hydroxylated bixbyite In2O3(111), with 3.4 bridging OH per nm², surface In atom (bonded to 5 O, and to N of the adsorbate; 1.0 Å below the adsorbate-free surface's top heavy atom) beside the adsorbed product of the step O-H* + Hf(NEtMe)4 → O-Hf(NEtMe)3* + HNEtMe, coverage 0.56 per nm²
functional: PBEsol ΔSCF on r2SCAN+rVV10 geometries
remark: its lab check passed, but had no case like this; the product may have lower forms
In 3d5/2 binding energy shift relative to the substrate peak: 0.02 eV